gas-phase dissociation SiH2Et2 → SiH2Et + C2H5
functional: r2SCAN-D4//ωB97X-D3(BJ)
remark: not checked against measurements
bond dissociation energy at 0 K: 3.29 eV

gas-phase electron-impact dissociative ionization e + MnCl(CO) → Mn(CO)⁺ + Cl + 2e
functional: CCSD(T)//ωB97X-D3(BJ)
remark: not checked against measurements; spin-contaminated
thermochemical threshold energy at 0 K: 10.77 eV